Computed values

Q: What does PBEsol give for ordered Fe$_5$Sn$_{0.5}$Si$_{0.5}$ (space group C2/m)?
A: The total magnetic moment per atom is 1.65 μB per atom.

Q: What does PBEsol give for V$_\text{Nb}^{0}$ in ordered Ta$_{0.5}$Nb$_{0.5}$W$_3$ (space group P4/mmm) (supercell size: 32 atoms, reference: pure elements)?
A: The E$_{form}$ is 4.51 eV.